Computed values

We ran HSE06 on the (10-10) ordered Sc0.5Al0.5N surface (space group R-3m) (thickness t = 4.4 Å) and found that its CBM depth below vacuum is 2.94 eV.
We ran LDA on the (100) surface of SiGeN2O (space group P21) (14.3 Å film) and found that its CBM depth below vacuum is 3.90 eV.